Task: estimate the rSCAN result for Y$_{2}$MgAl (space group P4/mmm).
Answer: ΔE$_{f}$ -0.3 eV per atom

Task: estimate the AM05 result for TaNiSi (space group F$\bar{4}$3m) (at 5 GPa).
Answer: near-Fermi-level density of states (DOS, window half-width ≈ 0.2 eV) 0.722 states/eV per atom and average electron speed at the Fermi level 3.914 10⁵ m/s